First-principles data

| crystal | system | functional | remark | result |
|---|---|---|---|---|
| Ru(0001) (clean surface) | reaction [C5H9O2]* + HfCl4 → Cl* + [C5H9O2]HfCl3* at a full inhibitor layer of pivalic acid (bound by tBuCOOH → C5H9O2* + ½ H2; 3.8 per nm²), cell footprint 1.57 nm², gas pressure set to 10 Pa | transition-state theory on rev-vdW-DF2//r2SCAN+rVV10 | not checked against measurements; from a constrained structure, not a true saddle; the top may be a constrained point on the way into the layer; with estimated vibrations | log10 of the forward rate constant from the adsorbed state (s⁻¹) at 250 °C 1.6 |
| OH-terminated amorphous SiO2 (4.1 OH nm⁻²) | reaction O-[C6H15Si]* + Ru(EtCp)2 → O-Ru(EtCp)* + [C6H15Si]EtCp (Ru(EtCp)2 = bis(ethylcyclopentadienyl)ruthenium) at a full inhibitor layer of butyl(dimethylamino)dimethylsilane (bound by SiMe2(nBu)(NMe2) + H* → SiC6H15* + C2H7N; 2.1 per nm²), less one molecule per cell,, cell footprint 1.45 nm², gas pressure set to 10 Pa | transition-state theory on ωB97M-V//r2SCAN+rVV10 | not checked against measurements; a higher saddle may lie on the way; from a constrained structure, not a true saddle; one patch of a glass that a learned potential made; the slab has a lower form; with estimated vibrations | log10 of the forward rate constant from the adsorbed state (s⁻¹) at 250 °C -30.2 |
| β-Si3N4(0001) with 6.0 Si-H and 6.0 NH per nm² | reaction N-H* + SiMe3(NMe2) → N-SiMe3* + HNMe2 (SiMe3(NMe2) = (dimethylamino)trimethylsilane), 1.50 nm² cell, gas at 10 Pa | transition-state theory on ωB97M-V//r2SCAN+rVV10 | r2SCAN+rVV10 missed its lab check on sticking probabilities | log10 of the forward rate constant from the adsorbed state (s⁻¹) at 250 °C -11.7 |
| OH-terminated amorphous HfO2 (6.7 OH nm⁻²) | reaction [C5HF6O2]* + Hf(NMe2)4 → NMe2* + [C5HF6O2]Hf(NMe2)3* (Hf(NMe2)4 = tetrakis(dimethylamido)hafnium) at a full inhibitor layer of hexafluoroacetylacetone (enol) (bound by Hhfac + OH* → C5HO2F6* + H2O; 2.5 per nm²), cell footprint 1.19 nm², gas pressure set to 10 Pa | transition-state theory on rev-vdW-DF2//r2SCAN+rVV10 | not checked against measurements; from a constrained structure, not a true saddle; one patch of a glass that a learned potential made; with estimated vibrations | log10 of the forward rate constant from the adsorbed state (s⁻¹) at 250 °C -27.0 |
| W(110) (clean surface) | reaction phenol → C6H5O* + H* (by C-H scission), cell footprint 1.13 nm², gas pressure set to 10 Pa | transition-state theory on optB88-vdW//r2SCAN+rVV10 | r2SCAN+rVV10 missed its lab check on sticking probabilities; with estimated vibrations | log10 of the forward rate constant from the adsorbed state (s⁻¹) at 250 °C 5.5 |
| amorphous Al2O3 with 7.2 OH per nm² | reaction O-[C3H9Si]* + MoO2Cl2 → O-MoOCl2(O[C3H9Si])* at a full inhibitor layer of (dimethylamino)trimethylsilane (bound by SiMe3(NMe2) + H* → SiC3H9* + C2H7N; 2.7 per nm²), 1.11 nm² cell, gas at 10 Pa | transition-state theory on rev-vdW-DF2//r2SCAN+rVV10 | not checked against measurements; one patch of a glass that a learned potential made; the slab has a lower form; with estimated vibrations | log10 of the forward rate constant from the adsorbed state (s⁻¹) at 400 °C 2.8 |
| bare TiN(100) | reaction [C2H5O]* + RuCp2 → C5H5* + [C2H5O]Ru(C5H5) (RuCp2 = bis(cyclopentadienyl)ruthenium) at a full inhibitor layer of ethanol (bound by EtOH → C2H5O* + ½ H2; 6.7 per nm²), 1.78 nm² cell, gas at 10 Pa | transition-state theory on optB88-vdW//r2SCAN+rVV10 | not checked against measurements; from a constrained structure, not a true saddle; with estimated vibrations | log10 of the forward rate constant from the adsorbed state (s⁻¹) at 250 °C -54.1 |